Simulation summary

In2CuAgSe4 (I-42m, tetragonal); r²SCAN (remark: doubtful); c-axis κ_lat at 300 K 2.082 W/(m K)
Bi4CdZnSr4 (Cm, monoclinic), +2.4% (001) biaxial strain; HSE06; calculated energy gap 0.31 eV
GaPtSi (F-43m, cubic); PBEsol; minimum optical phonon frequency ω_min at the Γ point (imaginary modes negative) 184.7 cm^-1; conduction-electron mean free path at 300 K 7.480 nm
Sn3GeSe4 (Cm, monoclinic), pressure: 1.5 GPa; r²SCAN (remark: without LO-TO splitting); highest optical phonon frequency at Γ 235 cm^-1